| formula | space group | case | functional | remark | result |
|---|---|---|---|---|---|
| gaseous Nb(O)Et3 | - | name: triethyloxoniobium | r2SCAN-D4//ωB97X-D3(BJ) | not checked against measurements | ionization energy without geometry relaxation 8.70 eV; adiabatic ionization energy (AIE) including structural rearrangement of the cation 7.66 eV; VEA 0.10 eV; EA (adiabatic) 0.51 eV; anion vertical detachment energy 0.94 eV |
| a-InGaZnO (In:Ga:Zn = 3:2:1) | - | In atom (bonded to 5 O at 2.08 to 2.28 Å), defect-free, quenched sample 3 | r2SCAN | such values missed their lab check, which had only other elements; a learned potential made the glass; the sign means little, as η is near 1 | ¹¹⁵In C_Q -100 MHz; quadrupolar asymmetry parameter ηQ 0.98 |
| amorphous InGaZnO4 with 6.9 OH per nm² | - | band of the Si-O stretch of O bonded to Ga and Si (mixed with the Ga-O stretch of O bonded to Ga and Si; one mode per cell) at the reacting site after the step O-H* + SiH3(NiPr2) → O-SiH3* + HNiPr2, 1.2 nm² cell | PBEsol | not checked against measurements; one small patch, and a learned potential made the glass; the product may have lower forms; rough, from few k-points | in-plane IR intensity per cell (x + y) 170 km/mol |
| a-InGaZnO (In:Ga:Zn = 2:2:1) | - | O atom (of a hydroxyl; neighbours Zn at 2.02 Å (which has 4 O), Ga at 2.03 Å (5 O), In at 2.30 Å (6 O); H at 0.971 Å; 0.97 Å from the defect) at interstitial H (charge +1; as a hydroxyl; nearest metals Ga at 2.4 Å, In at 2.5 Å, Ga at 2.5 Å, Zn at 2.6 Å and Ga at 2.9 Å), 1 eV broadening, energy scale calibrated to ZnO's measured peak | r2SCAN with a full core hole | such values missed their lab check; a learned potential made the glass | O K-edge absorption onset at a cross section of 0.25 Mb 534.11 eV; centroid energy of the O K-edge absorption spectrum between 528 and 548 eV 539.35 eV; position of the 1st of 4 absorption peaks at the O K edge 536.6 eV; photon energy of O K-edge absorption peak 2 of 4 540.0 eV; O K-edge absorption peak energy (3rd of 4 peaks) 543.4 eV; O K-edge XAS peak position (4th of 4 peaks) 547.1 eV |
| monoclinic hafnium oxide | - | Al–Ti defect pair (AlHf–TiHf), charge 0, spin 1/2, about C1 symmetry, nucleus: O with 3 Hf at 2.02 to 2.16 Å, 2.97 Å from the atom with the most spin | PBEsol on HSE06 geometries | a lower, rearranged state exists | isotropic ¹⁷O HFCC -1.94 MHz; ¹⁷O anisotropic hfi parameter (A∥ − a)/2 -5.63 MHz; ¹⁷O CQ -0.83 MHz; local spin population from Voronoi analysis 0.035 electrons |
| a-SiO₂ (1.4 free OH nm⁻²) | - | etch step (*O)2SiF2 + HF(g) + H2O(g) → (*O)SiF3 + *OH + H2O(g) (HF breaking the Si-O back bond, with H2O as the proton's relay; once the site has reacted with 1 HF), at the Si that starts bonded to F at 1.58, F at 1.58, O at 1.59 and O at 1.61 Å, whose 1.61 Å bond breaks, 1.45 nm² cell | r2SCAN+rVV10 | one patch of a glass that a learned potential made; one site of one small amorphous model; other bonds change too; the surface is metastable, as it has a lower form | ΔE_ZPE (separated reactants → separated products) 0.08 eV |
| scission of surface-bound CH₂CC into surface-bound CH₂ and C2 on the Si/Ti termination of Ti₅Si₃(0001) | - | - | r2SCAN+rVV10//rev-vdW-DF2 | not checked against measurements; run without spin, with rev-vdW-DF2's change with spin added; the program warned about an electronic state; an adsorbed atom has sunk below the surface | ΔE of reaction with adsorbates at infinite separation -1.81 eV |
| zinc-blende SiGe | - | Ga–vacancy defect pair (GaSi–VSi), an ordered alloy, charge 0, spin 1/2, about C1 symmetry, nucleus: Ge with 3 Si at 2.42 to 2.51 Å, 3.71 Å from the atom with the most spin | PBEsol on HSE06 geometries | rough, as it's sensitive to the k-mesh; the isotropic part lacks core polarization | isotropic hyperfine coupling A_iso of the ⁷³Ge nucleus -22.3 MHz; uniaxial part (A∥ − A_iso)/2 of the Ge-73 hyperfine tensor -1.52 MHz |
| molybdenum (Mo) | Im-3m, no. 229 | Al_Mo + H_i defect complex, 108-site supercell | PBEsol on rescaled r2SCAN geometries | not checked against measurements; only an order of magnitude, with no vibrational entropy | log₁₀ K_pair at 100 °C (dilute-limit equilibrium ratio of pair concentration to the product of isolated-solute concentrations, all per host atom) 2.2; log₁₀ K_pair at 400 °C (dilute-limit equilibrium ratio of pair concentration to the product of isolated-solute concentrations, all per host atom) 1.7 |
| one C atom replacing Si in the vicinity of the SiO₂/4H-SiC(1-100) interface | - | 0.3 Å into the 4H-SiC from interface 2, at a site bonded to 3 C + 1 O | HSE06 | one site in one model | net spin moment, q = +2 0.00 μ_B; shortest interatomic distance from the C atom to a bonded neighbor, C, charge state +2 1.277 angstrom; IAO charge of the C atom, charge state +2 0.20 e |
| Ti at the Σ5 (310)[001] symmetric tilt grain boundary in bcc W | - | substituting for W, 3.15 solute atoms per nm² | PBEsol+SOC + Landauer transport | the same calculation in r2SCAN missed its lab check on pure metals' clean boundaries; the solute hardly binds there; the solute's site lies off the boundary plane; may not be converged | solute contribution to the specific grain boundary resistance 0.21 fΩ m²; specific resistance 1.45 fΩ m²; average probability of electron reflection 53.9 %; conductance per area from the Landauer formula 0.3723 ×10¹⁵ S/m² |
| h-boron nitride | - | C–O defect pair (CB–ON), at the measured lattice, charge 0 | r2SCAN | such values missed their lab check, which had only other elements | initial-state B 1s BE shift vs. the perfect crystal (avg. of 2 atoms, 1.9 Å from defect center) 0.73 eV; initial-state B 1s BE shift vs. the perfect crystal (avg. of 2 atoms, 2.6 Å from defect center) 0.46 eV; initial-state B 1s BE shift vs. pristine bulk (one atom, 3.2 Å from defect center) 0.08 eV; initial-state B 1s BE shift vs. pristine bulk (one atom, 3.3 Å from defect center) 0.08 eV; initial-state B 1s BE shift vs. pristine bulk (one atom, 3.4 Å from defect center) -0.02 eV; initial-state B 1s BE shift vs. pristine bulk (one atom, 3.6 Å from defect center) 0.00 eV |
| alpha-quartz germanium dioxide | P3₁21, no. 152 | Hf–Si defect pair (HfGe–SiGe), charge +1, spin 1/2, about C1 symmetry, nucleus: Hf with 4 O at 1.90 to 2.10 Å, part of the defect, 2.1 Å from the atom with the most spin | HSE06 | HSE06, which gave the structure, may spread the hole too far; the isotropic part lacks core polarization | ¹⁷⁷Hf Fermi contact hyperfine interaction -24.3 MHz; dipolar ¹⁷⁷Hf hyperfine coupling constant T (A∥ = a_iso + 2T) 1.38 MHz |
| gaseous Li(O2CH) | - | name: (formato)lithium | binary-encounter-Bethe (BEB) theory on G0W0 levels//ωB97X-D3(BJ) | not checked against measurements | total electron-impact ionization cross section at 12 eV 0.272 Å²; total electron-impact ionization cross section at 15 eV 0.958 Å²; total electron-impact ionization cross section at 20 eV 2.36 Å²; total electron-impact ionization cross section at 30 eV 4.45 Å²; total electron-impact ionization cross section at 50 eV 6.36 Å²; total electron-impact ionization cross section at 70 eV 6.95 Å² |
| rutile TiO2 | P42/mnm | Mg on Ti's site next to a vacancy of O, charge 0 | r2SCAN | such values missed their lab check | initial-state O 1s BE shift vs. pristine bulk (one atom, 2.0 Å from defect center) -0.22 eV; initial-state O 1s BE shift vs. the perfect crystal (avg. of 2 atoms, 2.2 Å from defect center) -0.20 eV; initial-state O 1s BE shift vs. pristine bulk (one atom, 2.3 Å from defect center) -0.27 eV; O 1s BE shift vs. the defect-free crystal in the initial-state approximation (single atom 3.0 Å from the defect centre, 3rd highest in value of 3 environments at this distance) -0.33 eV; initial-state O 1s core-level binding-energy shift relative to the perfect crystal, averaged over 3 atoms 3.0 Å from the defect center (2nd highest value among 3 site types at that distance) 0.01 eV; O 1s binding energy shift from the defect-free crystal in the initial-state approximation, for one atom 3.0 Å from the defect centre (highest value of 3 site types at this distance) 0.05 eV |
| splitting of surface-bound MoF₃ into surface-bound MoF₂ and one fluorine adatom on the molybdenum/silicon-terminated (110) face of tetragonal MoSi₂ | - | - | harmonic transition-state theory on optB88-vdW//rev-vdW-DF2 | the same calculation in rev-vdW-DF2 missed its lab check on barriers | log10(kf/s⁻¹) at 200 °C 4.9; log10(kf/s⁻¹) at 300 °C 6.2; log10(kf/s⁻¹) at 400 °C 7.2; common logarithm of the rate constant of the back reaction in s⁻¹ per site, at 300 °C and unit coverages 7.1 |
| amorphous In-Ga oxide (In:Ga = 1:5) | - | O atom (bonded to 3 Ga; 2.51 Å from the defect) at an O vacancy (charge 0; the missing O was bonded to 3 Ga; nearest metals Ga at 1.4 Å, Ga at 1.7 Å, Ga at 2.8 Å, Ga at 3.1 Å and Ga at 3.3 Å) | r2SCAN | not checked against measurements; a learned potential made the glass; includes a lasting rearrangement of the glass; with the core hole its sign may differ | initial-state O 1s core-level binding energy shift relative to the O average in the defect-free film 0.28 eV; O 1s binding energy shift in the initial-state approximation, relative to the same atom without the defect -0.11 eV |
| one Mn atom on free-standing graphene with a four-atom vacancy (one C plus its three nearest neighbours removed) whose 6 rim atoms each carry one H | - | - | RPBE on r2SCAN+rVV10 geometries | the same calculation in r2SCAN+rVV10 missed its lab check | saddle-point energy for permeation relative to the free atom -0.01 eV; transition-state energy for passing through the sheet, relative to an adatom on the pristine sheet -0.24 eV |
| gas-phase protonolysis Ti(CH₃CH(CH₃)O)4 + HI → Ti(CH₃CH(CH₃)O)3I + CH₃CH(CH₃)OH | - | - | ωB97M-V//ωB97X-D3(BJ) | this method missed its lab check on activation energies; the saddle lies below the separated products | enthalpy of activation at 298 K (singlet pathway, from separated reactants) -27.0 kJ mol⁻¹ |
| a-InGaZnO (In:Ga:Zn = 2:3:1) | - | Ga atom (bonded to 4 O at 1.81 to 1.87 Å) (the lower in coupling of 2 such), defect-free, quenched sample 4 | r2SCAN | such values missed their lab check; a learned potential made the glass | C_Q (e²qQ/h) of ⁷¹Ga -16.0 MHz; quadrupolar asymmetry parameter ηQ 0.59 |
| rhombohedral bismuth selenide | R-3m, no. 166 | Mg-for-Bi substitution (MgBi) | DD-RSH-CAM | this method missed its lab check | q_max (stable charge states) 0.00 e; lowest thermodynamically stable charge state -1 e |
| single Ru adatom on the Cu(111) surface whose outermost layer is one-quarter Cr | - | - | RPBE | the same calculation in r2SCAN+rVV10 missed its lab check on metal adatoms; the program warned about an electronic state; functionals disagree on its spin; the added element's arrangement is assumed | adatom adsorption energy E_ads (gas-phase atom as zero, negative if bound) -3.899 eV |
| a-InGaZnO (In:Ga:Zn = 10:1:1) | - | In atom (bonded to 5 O; 3.46 Å from the defect) at an O vacancy with one H 2.5 Å away (charge -1; as H on metal; the missing O was bonded to 2 In and 1 Ga; the metals nearest to the vacant site are In at 1.4 Å, Ga at 1.6 Å, In at 2.2 Å, In at 3.2 Å and In at 3.5 Å) | r2SCAN | such values missed their lab check, which had only other elements; a learned potential made the glass; metals trap two of the electrons, and in HSE06 such forms are almost never as stable as charge +1 | ¹¹⁵In C_Q 213 MHz; quadrupolar asymmetry parameter ηQ 0.87 |
| additional N atom in a-Ta₇₅Si₂₅ | - | in one cell, at the most stable site, with nearby atoms Ta 2.09, Ta 2.11, Ta 2.17, Ta 2.18, Ta 2.26, Ta 2.26 Å away, without zero-point energy | r2SCAN | not checked against measurements; a learned potential made the glass | solution energy Es per dissolved atom at the energetically preferred site, from N₂ gas -2.85 eV |